First-principles data

r2SCAN meta-GGA gives the (021) facet of CrPd intermetallic (space group Cmcm, No. 63) a surface energy per unit area of 1.63 J/m^2.
r²SCAN+D4 predicts that a zirconium tritelluride(041) slab (space group Cmcm, No. 63) has a surface energy per unit area of 0.20 J/m^2.
r2SCAN meta-GGA predicts that the (311) facet of TiPtPb intermetallic (space group F-43m, No. 216) (remark: may be polar) has a surface energy per unit area of 1.58 J/m^2.
r2SCAN meta-GGA predicts that a CdGe8S(10-11) slab (space group R3m, No. 160) has a surface energy per unit area of 0.93 J/m^2.